Simulation summary

| Formula | Space group | Functional | Remark | Result |
|---|---|---|---|---|
| titanite-type CaO5Si2 | C2/c | r2SCAN shifted to the HSE06 gap | - | onset of direct absorption at 1 per μm 7.49 eV; calculated onset above band gap 0.54 eV; onset of direct absorption at 10 per μm 8.44 eV; direct absorption at 589 nm 0.00 per μm; efficiency of an ideal solar cell 0.5 μm thick by direct absorption 0.0 % |
| Cr8FeSe16Zn3 | R3m | r2SCAN shifted to the HSE06 gap | - | refractive index at 589 nm (across c) 3.32; refractive index at 589 nm (along c) 3.33 |
| ScZr2Ag | Pmma | r2SCAN | - | volume 21.8 Å³/atom |
| HfSe5Y2 | Pnma | r2SCAN | - | hole mass (along c) 0.46 m_e; hole mass (along b) 0.74 m_e; hole mass (along a) 0.86 m_e |
| GaY | Cmcm | r2SCAN | - | reflectance (450 nm) 39 %; reflectance (550 nm) 44 %; reflectance (633 nm) 47 %; reflectance (650 nm) 48 % |
| C14H26Cl4Hg2N2O4P2S2 | P-1 | HSE06 | - | calculated band gap 3.32 eV |
| AgPd2F5 | C2/m | r2SCAN | elastically unstable | elastic constant (C46) 12.3 GPa |
| Hf9In2Ga | P4/mmm | r2SCAN | - | volume 20.9 Å³/atom |
| Br6H2Se | C2/c | r2SCAN+rVV10 | - | electron density of states mass 4.8 m_e; effective density of conduction states at 300 K 2.6e+20 per cm³; distance to the next conduction band 0.00 eV; hole mass 2.5 m_e; hole density of states mass 5.9 m_e; effective density of valence states at 300 K 3.6e+20 per cm³ |
| AgCuZn6 | Pmm2 | r2SCAN | - | resistivity times mean free path along worst axis 11.0 ×10⁻¹⁶ Ω m² |
| CaLaP2Pd5 | P4/mmm | r2SCAN | - | elastic constant (C11) 174 GPa; elastic constant (C12) 86.0 GPa; elastic constant (C13) 98.4 GPa; elastic constant (C33) 169 GPa; elastic constant (C44) 61.2 GPa; elastic constant (C66) 47.2 GPa |
| LaO7U2 | P21/m | r2SCAN+U shifted to the HSE06 gap | - | refractive index at 589 nm (perpendicular to the ab plane) 2.47; refractive index at 589 nm (along a) 2.67; refractive index at 589 nm (along b) 2.73 |